DFT results

Within PBEsol+D3(BJ), ordered Mg0.5Zn0.5O (space group No. 141) is found to have a calculated Eg of 1.88 eV. In experiments on Mg0.5Zn0.5O (alloy), the band gap is 4.5 eV (film).

Within HSE12s, the (11-20) Li2TiN2 surface (space group No. 164) (slab thickness = 9.1 Å) is found to have a calculated Eg of 2.68 eV.

Within LAK, ordered Cs0.5Rb0.5NaZnS2 (space group No. 5) is found to have a calculated Eg of 3.13 eV.

Within HSE06, In3GaAl4Sb7As (space group Pm) is found to have a calculated Eg of 0.68 eV.

Within HSE06, the (010) Y6C2N surface (space group No. 12) (slab thickness = 3.5 Å) is found to have a calculated Eg of 0.00 eV.

Hf6CuZn5 (space group Immm) was studied in r²SCAN+SOC, where its calculated Eg equals 0.00 eV.

Within r²SCAN+SOC, LaAu3 (space group No. 194) is found to have a calculated Eg of 0.00 eV.

Within PBEsol, the (001) CsAuSe2S surface (space group No. 15) (slab thickness = 14.1 Å) is found to have a calculated Eg of 1.43 eV.

The (100) surface of In2Ga3Sb5 (space group I-4m2) (4.4 Å film) was studied in HSE06, where its calculated Eg equals 1.29 eV. In the lab, bulk Ga0.6In0.4Sb (alloy, F-43m) shows a band gap of 0.4 eV (polycrystal, 300 K, electrical and optical).

Within HISS+SOC, Zn3SeTe2 (space group No. 9) is found to have a calculated Eg of 2.21 eV.

the (100) TiTa8 surface (space group No. 139) (slab thickness = 19.6 Å) was studied in r²SCAN+SOC, where its calculated Eg equals 0.00 eV.

the (110) Mg4IrCu surface (space group No. 123) (slab thickness = 9.1 Å) was studied in HSE03, where its calculated Eg equals 0.00 eV.

the (101) Ti2Ni2Al surface (space group No. 127) (slab thickness = 9.6 Å) was studied in HSEsol, where its calculated Eg equals 0.00 eV.

RuCo2Al3 (space group No. 123) was studied in LDA, where its calculated Eg equals 0.00 eV.

Within r²SCAN+rVV10, Y2Fe2Ga (space group No. 10) is found to have a calculated Eg of 0.00 eV.

The (110) surface of Heusler ScPd2Al (space group Fm-3m) (6.7 Å film) was studied in r²SCAN+SOC, where its calculated Eg equals 0.00 eV.